First-principles data

Within DFT-r2SCAN, Ti at the Σ = 9 (114)[11̄0] symmetric tilt grain boundary in bcc Mo (solute in place of Mo, solute density per area 4.75 nm⁻²) is found to have a shortest titanium-molybdenum distance of 2.68 angstrom, a net Bader charge of the Ti solute atom of 1.31 e and a grain boundary expansion relative to the clean boundary, measured along the boundary normal of 0.04 angstrom.